Calculated properties

crystal; space group; case; functional; result
Pt7NiGe2Si6; Pm; -0.8% uniaxial strain along [100]; SevenNet-0 (machine-learned potential); atomic volume 15 Å³ per atom
HoCo4Sn12; Im-3; -; DFT (PBE); ΔE_f -0.1 eV per atom
Cd2ZnS2Se; I-4m2; +0.5% biaxial strain in the (001) plane; DFT (PBEsol); atomic volume 24 Å³ per atom
HfSiC2; P3m1; -2% uniaxial strain along [0001]; AM05; average electron effective mass 0.30 m₀